Computed values

1. SnCu4Ag in F-43m: DFT-PBEsol (remark: without LO-TO splitting) top zone-centre optical mode 319 cm^-1
2. C6H7NO3 in P21/m, under 6 GPa pressure: rVV10 (remark: without LO-TO splitting) top zone-centre optical mode 3232 cm^-1
3. InBiCl6 in R-3: vdW-DF-cx (remark: without LO-TO splitting) top zone-centre optical mode 281 cm^-1
4. Co7Zr in Fm-3m: PET-OMat-S (machine-learned potential) (remark: without LO-TO splitting) top zone-centre optical mode 292 cm^-1
5. AgCaSe2 in P4/mmm: SevenNet-l3i5 (machine-learned potential) (remark: without LO-TO splitting) top zone-centre optical mode 233 cm^-1
6. InScSe2 in P-3m1: DFT-PBEsol (remark: without LO-TO splitting) top zone-centre optical mode 274 cm^-1
7. NiBaTe2O8 in R-3: SevenNet-0 (machine-learned potential) (remark: without LO-TO splitting) top zone-centre optical mode 767 cm^-1
8. Cd3MgPo4 in P-43m: PET-MAD-S 1.6+D3(BJ) (machine-learned potential) (remark: without LO-TO splitting) top zone-centre optical mode 241 cm^-1
9. LaNa2SbSe4 in P2/m: DFT-PBEsol (remark: without LO-TO splitting) top zone-centre optical mode 187 cm^-1
10. Ca6SO2I6 in P-31m: r2SCAN+D3(BJ)-ATM (remark: without LO-TO splitting) top zone-centre optical mode 316 cm^-1
11. In3KSb2Te2 in P-4m2: DFT (r2SCAN) (remark: without LO-TO splitting) top zone-centre optical mode 183 cm^-1
12. GaAg2PtSc4 in R-3m: DFT-PBEsol (remark: without LO-TO splitting) top zone-centre optical mode 228 cm^-1
13. NiAs-type TiSe: hybrid DFT (HSE06) (remark: without LO-TO splitting) top zone-centre optical mode 279 cm^-1
14. Al4InRhSc in P4/mmm: PET-OMat-S (machine-learned potential) (remark: without LO-TO splitting) top zone-centre optical mode 339 cm^-1
15. CsH in Pm-3m, biaxial ε∥ = +3%, (111) plane: DFT-PBEsol (remark: without LO-TO splitting) top zone-centre optical mode 411 cm^-1
16. Pb2La4O in I4/mmm: MACE-MPA-0 (machine-learned potential) (remark: without LO-TO splitting) top zone-centre optical mode 268 cm^-1